* chlorinated monoclinic HfO2(-111), with 2.3 terminal Cl and 6.9 bridging Cl per nm², reaction Cl* + Hf(MeCp)2Me(OMe) → Me* + Hf(MeCp)2Cl(OMe) (Hf(MeCp)2Me(OMe) = methoxo(methyl)bis(methylcyclopentadienyl)hafnium), 1.31 nm² cell: r²SCAN+rVV10 (remark: includes the strain of a crowded layer) C–Hf bond length of the newly formed bond in the product 2.25 Å